First-principles data

* gaseous SnCl3(OSiH3), name: trichloro(siloxo)tin: ωB97M-V//ωB97X-D3(BJ) (remark: the ion is at best metastable) energy of the relaxed cation relative to the cation at the neutral geometry -0.74 eV
* gaseous TaMeCl4, name: tetrachloro(methyl)tantalum: ωB97M-V//ωB97X-D3(BJ) energy of the relaxed cation relative to the cation at the neutral geometry -1.79 eV, E(anion, optimized) − E(anion, neutral geometry) -0.30 eV
* gaseous ZnMe(OSiMe3), name: methyl(trimethylsiloxo)zinc: ωB97M-V//ωB97X-D3(BJ) energy of the relaxed cation relative to the cation at the neutral geometry -0.77 eV
* gaseous Y(SiH3)Cl2, name: dichloro(silyl)yttrium: ωB97M-V//ωB97X-D3(BJ) energy of the relaxed cation relative to the cation at the neutral geometry -0.77 eV, E(anion, optimized) − E(anion, neutral geometry) -0.13 eV
* gaseous V(NH2)3, name: triamidovanadium: ωB97M-V//ωB97X-D3(BJ) energy of the relaxed cation relative to the cation at the neutral geometry -0.67 eV
* gaseous Me2SO2, name: dimethyl sulfone: ωB97M-V//ωB97X-D3(BJ) energy of the relaxed cation relative to the cation at the neutral geometry -0.29 eV
* gaseous Al(C5Me5)Me2, name: dimethyl(pentamethylcyclopentadienyl)aluminium: ωB97M-V//ωB97X-D3(BJ) energy of the relaxed cation relative to the cation at the neutral geometry -0.33 eV
* gaseous ZnMeI, name: iodo(methyl)zinc: ωB97M-V//ωB97X-D3(BJ) energy of the relaxed cation relative to the cation at the neutral geometry -0.15 eV